Q: What does r2SCAN give for ScTi₁₀As₁₂ (R3m)?
A: The formation energy is -1.02 eV/atom.

Q: What does PBE give for CoBe3 (Pm-3m)?
A: The formation energy is -0.22 eV/atom.

Q: What does r2SCAN+rVV10 give for Li₂PdCl₆ (Fddd)?
A: The formation energy is -1.31 eV/atom.

Task: estimate the r2SCAN+rVV10 result for Ba₃Al₂Si₂H₄ (R-3m).
Answer: formation energy -0.54 eV/atom

Task: estimate the r2SCAN result for Be₄P₆N₁₂S (P1).
Answer: formation energy -0.79 eV/atom

Task: estimate the r2SCAN result for CaRh2P2 (I4/mmm).
Answer: formation energy -1.07 eV/atom

Task: estimate the r2SCAN result for Th₂Ru₂SnC (Immm).
Answer: formation energy -0.44 eV/atom

Q: What does r2SCAN give for YbPt₂Si₂ (I4/mmm)?
A: The formation energy is -1.02 eV/atom.

Q: What does r2SCAN give for NbGa2 (Pnma)?
A: The formation energy is -0.38 eV/atom.

Task: estimate the r2SCAN+rVV10 result for NaThIr (Cmcm).
Answer: formation energy -0.48 eV/atom

Task: estimate the r2SCAN result for MgIrGa (Pnma).
Answer: formation energy -0.50 eV/atom

Task: estimate the r2SCAN+rVV10 result for BaHgO₂ (R-3m).
Answer: formation energy -1.79 eV/atom

Task: estimate the r2SCAN result for Pr2ThAl4 (Immm).
Answer: formation energy -0.45 eV/atom

Task: estimate the r2SCAN result for CuAl2-type Ta₂Ni.
Answer: formation energy -0.25 eV/atom

Task: estimate the r2SCAN result for Li2PdO2 (Immm).
Answer: formation energy -1.50 eV/atom

Q: What does r2SCAN give for Dy₅Pd₂Sb (I4/mcm)?
A: The formation energy is -0.86 eV/atom.

Task: estimate the r2SCAN result for Mo₄As (P4/nmm).
Answer: formation energy -0.02 eV/atom

Task: estimate the r2SCAN result for Ba₂ScNbO₆ (P4/mmm).
Answer: formation energy -3.37 eV/atom

Task: estimate the HSE06+D3 result for Zn2P2SeS5 (P-1).
Answer: formation energy -0.51 eV/atom

Q: What does PBE give for NaTa₃N₄ (P-3m1)?
A: The formation energy is -0.88 eV/atom.

Task: estimate the r2SCAN result for Co₄Zn₃Ge₃ (I4/mmm).
Answer: formation energy -0.01 eV/atom

Q: What does r2SCAN give for Ba₃Nd₈HgPd₄O₂₀ (I4/m)?
A: The formation energy is -2.71 eV/atom.

Q: What does r2SCAN give for PaOSe (P4/nmm)?
A: The formation energy is -2.81 eV/atom.

Task: estimate the r2SCAN result for Rb₂CaHf₁₁N₁₆ (P2₁/c).
Answer: formation energy -1.73 eV/atom

Q: What does HSE06 give for Be₃Te₂Se (Cmc2₁)?
A: The formation energy is -0.62 eV/atom.

Q: What does r2SCAN+rVV10 give for GeNbS (P4/nmm)?
A: The formation energy is -0.66 eV/atom.

Q: What does r2SCAN give for YNi₂Si (Pnma)?
A: The formation energy is -0.71 eV/atom.

Q: What does r2SCAN+rVV10 give for Cs₂AgBiBr₆ (Fm-3m)?
A: The formation energy is -1.30 eV/atom.

Task: estimate the r2SCAN+rVV10 result for Mg₃MoO₆ (R3).
Answer: formation energy -2.69 eV/atom

Task: estimate the r2SCAN result for Sr3YCoO6 (R-3c).
Answer: formation energy -2.86 eV/atom

Q: What does r2SCAN give for NpSn2 (Cmmm)?
A: The formation energy is -0.43 eV/atom.

Task: estimate the r2SCAN+rVV10 result for MoPt (Pmma).
Answer: formation energy -0.35 eV/atom